DFT results

titanium monosilicide (TiSi) (space group No. 62), interstitial O atom (O(i)), under 1 bar of O2, if no compound forms | PBEsol on rescaled r2SCAN geometries (remark: not checked against measurements; beyond the dilute limit, so only a formal value) | log₁₀ solubility of O (O/host atomic ratio) at 100 °C: 13.5 | log₁₀ solubility of O (O/host atomic ratio) at 400 °C: 5.4 | log₁₀ solubility of O (O/host atomic ratio) at 800 °C: 1.8
tantalum nitride (TaN) (space group No. 189), interstitial O atom (O(i)), under 1 bar each of H2O and H2, if no compound forms | r2SCAN meta-GGA (remark: not checked against measurements) | log₁₀ solubility of O (O/host atomic ratio) at 100 °C: -2.4 | log₁₀ solubility of O (O/host atomic ratio) at 400 °C: -2.6 | log₁₀ solubility of O (O/host atomic ratio) at 800 °C: -2.5
Ni2Al3 (space group P-3m1), interstitial O, under 1 bar each of H2O and H2, if no compound forms | PBEsol on rescaled r2SCAN geometries (remark: not checked against measurements; beyond the dilute limit, so only a formal value) | log₁₀ solubility of O (O/host atomic ratio) at 100 °C: -0.6 | log₁₀ solubility of O (O/host atomic ratio) at 400 °C: -1.0 | log₁₀ solubility of O (O/host atomic ratio) at 800 °C: -1.0
titanium nitride (TiN) (space group No. 225), interstitial O atom (O(i)), under 1 bar of O2, if no compound forms | r2SCAN meta-GGA (remark: not checked against measurements) | log₁₀ solubility of O (O/host atomic ratio) at 100 °C: -32.4 | log₁₀ solubility of O (O/host atomic ratio) at 400 °C: -20.3 | log₁₀ solubility of O (O/host atomic ratio) at 800 °C: -14.6
nickel (Ni) (space group No. 225), interstitial O atom (O(i)), ferromagnetic, under 1 bar of O2, if no compound forms | PBEsol on rescaled RPBE geometries (remark: the same calculation in RPBE missed its lab check on heats of solution) | log₁₀ solubility of O (O/host atomic ratio) at 100 °C: -11.2 | log₁₀ solubility of O (O/host atomic ratio) at 400 °C: -8.3 | log₁₀ solubility of O (O/host atomic ratio) at 800 °C: -6.8
cobalt monosilicide (CoSi) (space group No. 198), interstitial O atom (O(i)), under 1 bar of O2, if no compound forms | r2SCAN+rVV10 on rescaled r2SCAN geometries (remark: not checked against measurements) | log₁₀ solubility of O (O/host atomic ratio) at 100 °C: -21.0 | log₁₀ solubility of O (O/host atomic ratio) at 400 °C: -13.8 | log₁₀ solubility of O (O/host atomic ratio) at 800 °C: -10.4
cobalt (Co) (space group No. 225), interstitial O atom (O(i)), ferromagnetic, under 1 bar of O2, if no compound forms | PBEsol on rescaled RPBE geometries (remark: the same calculation in RPBE missed its lab check on heats of solution) | log₁₀ solubility of O (O/host atomic ratio) at 800 °C: -2.6
titanium disilicide (TiSi2) (space group No. 70), interstitial O atom (O(i)), under 1 bar of O2, if no compound forms | RPBE on rescaled r2SCAN geometries (remark: not checked against measurements) | log₁₀ solubility of O (O/host atomic ratio) at 800 °C: -2.1
gold (Au) (space group No. 225), O bound to a monovacancy, vacancies in equilibrium, under 1 bar each of H2O and H2, if no compound forms | PBEsol on rescaled r2SCAN geometries (remark: not checked against measurements) | log₁₀ solubility of O (O/host atomic ratio) at 100 °C: -52.2 | log₁₀ solubility of O (O/host atomic ratio) at 400 °C: -29.2 | log₁₀ solubility of O (O/host atomic ratio) at 800 °C: -18.4
iridium (Ir) (space group No. 225), interstitial O atom (O(i)), under 1 bar each of H2O and H2, if no compound forms | PBEsol on rescaled r2SCAN geometries (remark: the same calculation in r2SCAN missed its lab check on heats of solution) | log₁₀ solubility of O (O/host atomic ratio) at 100 °C: -68.0 | log₁₀ solubility of O (O/host atomic ratio) at 400 °C: -38.7 | log₁₀ solubility of O (O/host atomic ratio) at 800 °C: -25.0
pentatitanium trisilicide (Ti5Si3) (space group No. 193), interstitial O atom (O(i)), under 1 bar of O2, if no compound forms | r2SCAN+rVV10 on rescaled r2SCAN geometries (remark: not checked against measurements; beyond the dilute limit, so only a formal value) | log₁₀ solubility of O (O/host atomic ratio) at 100 °C: 73.8 | log₁₀ solubility of O (O/host atomic ratio) at 400 °C: 38.6 | log₁₀ solubility of O (O/host atomic ratio) at 800 °C: 22.3
rhodium aluminide (RhAl) (space group No. 221), interstitial O atom (O(i)), under 1 bar of O2, if no compound forms | r2SCAN+rVV10 on rescaled r2SCAN geometries (remark: not checked against measurements) | log₁₀ solubility of O (O/host atomic ratio) at 100 °C: -8.2 | log₁₀ solubility of O (O/host atomic ratio) at 400 °C: -6.4 | log₁₀ solubility of O (O/host atomic ratio) at 800 °C: -5.5
titanium (Ti) (space group No. 194), interstitial O atom (O(i)), under 1 bar each of H2O and H2, if no compound forms | r2SCAN+rVV10 on rescaled r2SCAN geometries (remark: the same calculation in r2SCAN missed its lab check on heats of solution; beyond the dilute limit, so only a formal value) | log₁₀ solubility of O (O/host atomic ratio) at 100 °C: 50.3 | log₁₀ solubility of O (O/host atomic ratio) at 400 °C: 26.9 | log₁₀ solubility of O (O/host atomic ratio) at 800 °C: 16.2